Calculated properties

r²SCAN with semicore states gives an In atom (bonded to 5 O at 2.07 to 2.24 Å) in low-density non-crystalline InGaZnO4 (mass density 5.53 g/cm³) (defect-free, melt-quenched sample 7) (remark: such values missed their lab check, which had only other elements; a learned potential made the glass) a ¹¹⁵In quadrupole coupling C_Q (eQV_zz/h) of 329 MHz.